tetragonal Fe2RuPd (space group #123), on the lattice of Fe2CoPd / PBE / magnetic moment per atom 1.3 μ_B/atom
tetragonal SmPd2Al2 (space group #139), on the lattice of SmPd2Ga2 / PBEsol / magnetic moment per atom 1.2 μ_B/atom